Q: What does GGA-PBE give for Gd₂MoO₄N (C2/m, #12)?
A: The volume per atom is 13.8 Å³/atom.